DFT results

## a-InGaZnO4 (cooling rate 270 K/ps), O atom (bonded to 1 Ga and 2 Zn; to 1 In, 1 Ga and 2 Zn without the defect; 2.08 Å from the defect) at interstitial H (charge -1; as a hydroxyl; nearest metals Zn at 2.5 Å, Ga at 2.8 Å, In at 2.9 Å, Zn at 3.0 Å and Ga at 3.1 Å)
LAK on r2SCAN geometries results
remark: such values missed their lab check; a learned potential made the glass; metals trap two of the electrons, and in HSE06 such forms are almost never as stable as charge +1; includes a lasting rearrangement of the glass
quadrupole coupling C_Q of ¹⁷O: -3.81 MHz